DFT results

bare Al(111), ordered monolayer of the amine C12H27N (R-NH2 → RNH2*, R = dodecyl), 3.63 molecules per nm², 1 per cell; r2SCAN+rVV10 on rev-vdW-DF2 geometries (remark: not checked against measurements); work function of the uncoated surface: 4.17 eV